Computed values

DFT-PBE gives LiPdGaF₆ (P-31c, #163) a net magnetic moment μ of 0.0 μB per atom.
DFT-r2SCAN predicts that MnSe (P-43n) has a net magnetic moment μ of 0.0 μB per atom.
vdW-DF3-opt2 predicts that RaBiO₂Br (C2/m, #12) has a net magnetic moment μ of 0.0 μB per atom.
DFT-HSE06 predicts that Zn₂NBr (Ima2, #46) has a net magnetic moment μ of 0.0 μB per atom.
PBE0 predicts that Rb₇Mn₈F₂₃ (Amm2, #38) has a net magnetic moment μ of 0.0 μB per atom.
DFT-r2SCAN predicts that CaEu₄F₁₀ (Immm, #71) (remark: the magnetic order is undecided) has a net magnetic moment μ of 1.9 μB per atom.
r²SCAN+rVV10 predicts that NdAu2In (Fm-3m) (remark: 4f moments left out) has a net magnetic moment μ of 0.0 μB per atom.
DFT-r2SCAN predicts that LiAsF₄ (C2, #5) has a net magnetic moment μ of 0.0 μB per atom.
r²SCAN+rVV10 predicts that TaPO₂N₂ (Fdd2, #43) has a net magnetic moment μ of 0.0 μB per atom.
r²SCAN+rVV10 predicts that Sn9Si16O30S20 (P-1) has a net magnetic moment μ of 0.0 μB per atom.
DFT-r2SCAN predicts that ReFeSi (Cmcm) has a net magnetic moment μ of 0.0 μB per atom.
DFT-r2SCAN gives Mg₄CdPb (Amm2, #38) a net magnetic moment μ of 0.0 μB per atom.
DFT-HSE06 predicts that Pb₂CdO₂Cl₂ (C2/m, #12) has a net magnetic moment μ of 0.0 μB per atom.
r²SCAN+rVV10 predicts that BaTh₂Se₅ (Pmc2₁, #26) has a net magnetic moment μ of 0.0 μB per atom.
r²SCAN+rVV10 gives MgOs₂Si₂ (I4/mmm, #139) a net magnetic moment μ of 0.0 μB per atom.
DFT-PBEsol gives RbLiMnO₂ (Amm2, #38) a net magnetic moment μ of 0.0 μB per atom.